{"formula": "Ba2NiGe2O7", "sg": "P-42_1m", "xc": "PET-OMat-S (machine-learned potential)", "elastic constant C11 [GPa]": 82.15, "elastic constant C12 [GPa]": 88.99, "elastic constant C13 [GPa]": 50.11, "elastic constant C33 [GPa]": 110.6, "elastic constant C44 [GPa]": 29.56}
{"formula": "gallium tin iodide Ga2SnI6", "sg": "R3", "xc": "r²SCAN+D3(BJ)", "hole eff. mass (directional harmonic avg.) [m_e]": 1.183}
{"formula": "Ge2Si3", "sg": "Imma", "xc": "DFT-PBEsol", "mean atomic volume [Å^3/atom]": 21.0}
{"formula": "rhenium gallium carbide Re2GaC", "sg": "P6_3/mmc", "case": "under an applied pressure of 5 GPa", "xc": "TASK", "calculated band-gap energy [eV]": 0.00}
{"formula": "Fe-Ru-In compound FeRu4In5", "sg": "P4/mmm", "case": "under an applied pressure of 2.5 GPa", "xc": "MS-PBEl", "mean atomic volume [Å^3/atom]": 16.2}
{"formula": "Au-Cd compound Au8Cd3", "sg": "C2/m", "case": "using the Au8Ag3 cell parameters", "xc": "PET-OMat-S (machine-learned potential)", "Hill shear modulus [GPa]": 22.41, "VRH-averaged elastic modulus E [GPa]": 63.78, "VRH Poisson's ratio": 0.423, "polycrystalline longitudinal elastic wave velocity vl [km/s]": 3.221, "polycrystalline transverse sound velocity [km/s]": 1.179, "Debye temperature ΘD from the average sound velocity [K]": 152.3}
{"formula": "Ti-Cu compound Ti2Cu3", "sg": "Cmcm", "xc": "PBEsol+DMFT", "largest paramagnetic-state d-shell local moment at long times [μB]": 0.414, "largest unscreened (instantaneous) d-shell local moment [μB]": 1.713, "mass enhancement m*/m": 1.393}
{"formula": "ruthenium silicide Ru3Si", "sg": "Fm-3m", "xc": "DFT (LDA)", "mean atomic volume [Å^3/atom]": 13.0}
{"formula": "Rh4CoSi2", "sg": "R-3m", "xc": "DFT-PBEsol", "mean atomic volume [Å^3/atom]": 13.2}
{"formula": "HfWMn4", "sg": "F-43m", "xc": "PBEsol+DMFT", "largest paramagnetic-state d-shell local moment at long times [μB]": 0.674, "largest unscreened (instantaneous) d-shell local moment [μB]": 2.114, "mass enhancement m*/m": 1.618}
{"formula": "Mg2C", "sg": "Fm-3m", "expt.": "bulk modulus 87 GPa (cubic)", "xc": "vdW-DF-cx", "compression modulus [GPa]": 88}
{"formula": "carbon bisulfide", "sg": "Cmce", "case": "under an applied pressure of 1 GPa", "xc": "HSE06+D3", "remark": "doubtful: two programs disagree under rev-vdW-DF2", "effective mass of electrons [m_e]": 0.94}